DFT results

Zn2BiNa3O6 (C2/m); HSE; computed band gap 2.8 eV
ScNi4Ag3O12 (Im-3); r²SCAN; maximum local moment m_max 0.92 μB; μ_0M_s 0.24 T; magnitude of the spin polarisation of the Fermi-level density of states 100 %; ferromagnetic stabilization energy relative to the lowest competing magnetic order 19 meV per magnetic atom
U2N2Se (P-3m1); r²SCAN; maximum local moment m_max 1.55 μB; μ_0M_s 0.00 T; magnitude of the spin polarisation of the Fermi-level density of states 0.00 %; ferromagnetic stabilization energy relative to the lowest competing magnetic order -12.2 meV per magnetic atom [observed: ordered moment = 2.2 μB (for U, 4.2 K)]
As2TeS2 (C2/m), (401) face; r²SCAN+rVV10; γ_surf 0.2 J m⁻²
TbCrO4 (I41/a); r²SCAN+U; E_f -2.8 eV per atom
infinite-layer FeSrO2 (P4/mmm), (102) face; r²SCAN; γ_surf 1.1 J m⁻²
Sc3MgCo8 (R3m), (11-23) surface; r²SCAN; γ_surf 2.1 J m⁻²
ScB3O6 (Ibam); r²SCAN; computed band gap 4.3 eV